DFT results

the reaction CH3NC(CH)O* + O* → CH3NC(C)O* + OH* on Ru(10-11) by optB88-vdW//rev-vdW-DF2 (remark: not checked against measurements) -> reaction energy (each species adsorbed separately) 0.32 eV
BH3* + Br* -> BH2* + HBr* on Mo (321) by r²SCAN+rVV10//rev-vdW-DF2 (remark: not checked against measurements) -> reaction energy (each species adsorbed separately) 2.26 eV